CdMgO3Zn (P3m1, trigonal), (11-20) slab, 10.0 Å slab by DFT-PBE (remark: doubtful: it includes the strain energy of another functional's geometry) → surface energy 0.98 J/m²